Calculations on cubic AlFeMnHf (space group F-43m, No. 216) with r²SCAN (remark: the magnetic order is undecided) yield a magnetization M of 1.01 μ_B/atom. Calculations on cubic cadmium selenide (CdSe) (space group Fm-3m, No. 225) with GGA-PBEsol yield a magnetization M of 0.00 μ_B/atom. With r²SCAN, we obtain for orthorhombic BeCoB2 (space group Pmc2_1, No. 26) a magnetization M of 0.00 μ_B/atom. With r2SCANh, we obtain for CsLuO2 (space group R3m) a magnetization M of 0.00 μ_B/atom. With r²SCAN, we obtain for orthorhombic ScLaBaO4 (space group Cmcm, No. 63) a magnetization M of 0.00 μ_B/atom. Calculations on monoclinic TaCoBa2Se6 (space group C2/m, No. 12) with r2SCAN+rVV10 yield a magnetization M of 0.00 μ_B/atom. Calculations on Lu2Hf2O7 (space group Ama2) with r²SCAN yield a magnetization M of 0.00 μ_B/atom. With r²SCAN, we obtain for tetragonal TaLi2NaTe4 (space group P-42m, No. 111) a magnetization M of 0.00 μ_B/atom. With r2SCAN+D3, we obtain for Ca(OH)Cl·5H2O (space group C2) a magnetization M of 0.00 μ_B/atom. Calculations on orthorhombic uranium monosilicide (USi) (space group Pnma, No. 62) with GGA-PBE yield a magnetization M of 0.00 μ_B/atom. Calculations on Cu2AlCrO4 (space group R-3m) with r2SCAN+U yield a magnetization M of 0.00 μ_B/atom. Calculations on cubic AlFe2Ge (space group Fm-3m, No. 225) with r²SCAN yield a magnetization M of 0.00 μ_B/atom.